{"compound": "Si", "system": "substitutional Au impurity neighboring an interstitial H atom (Au_Si–Hᵢ), charge +1, spin 1/2, about C1 symmetry, nucleus: Si with 4 Si at 2.34 to 2.36 Å, 6.05 Å from the atom with the most spin", "method": "DD-PBE0 on HSE06 geometries", "remark": "the isotropic part lacks core polarization", "isotropic hyperfine interaction with the ²⁹Si nucleus [MHz]": -14.0, "axial component b of the ²⁹Si hyperfine tensor (A∥ = a + 2b) [MHz]": -4.65}
{"compound": "β-Si₃N₄", "system": "antisite Si on the N sublattice neighboring the N vacancy (Si_N–V_N), charge +1, spin 1/2, on the N site with 3 Si at a mean 1.73 Å and the N site with 3 Si at a mean 1.74 Å, about C1 symmetry, nucleus: Si with 4 N at 1.72 to 1.74 Å, 5.93 Å from the atom with the most spin", "method": "HSE06 hybrid DFT", "remark": "the isotropic part lacks core polarization", "isotropic hyperfine interaction with the ²⁹Si nucleus [MHz]": -22.1, "axial component b of the ²⁹Si hyperfine tensor (A∥ = a + 2b) [MHz]": -1.91}
{"compound": "4H-SiC", "space_group": "P63mc", "system": "interstitial Ta, 4H polytype, charge 0, spin 1/2, about C3v symmetry, nucleus: Si with 4 C at 1.78 to 2.01 Å and 1 Ta at 2.25 Å, 2.25 Å from the atom with the most spin, mean of 3 alike", "method": "HSE06 hybrid DFT", "remark": "the isotropic part lacks core polarization", "isotropic hyperfine interaction with the ²⁹Si nucleus [MHz]": 10.6, "axial component b of the ²⁹Si hyperfine tensor (A∥ = a + 2b) [MHz]": -1.78}
{"compound": "quartz (SiO₂)", "space_group": "P3₂21", "system": "P substitutional on Si neighboring an O self-interstitial (P_Si–Oᵢ), charge 0, spin 1/2, about C2 symmetry, nucleus: Si with 4 O at 1.61 Å, 3.39 Å from the atom with the most spin", "method": "HSE06 hybrid DFT", "remark": "the isotropic part lacks core polarization", "isotropic hyperfine interaction with the ²⁹Si nucleus [MHz]": 0.01, "axial component b of the ²⁹Si hyperfine tensor (A∥ = a + 2b) [MHz]": -0.33}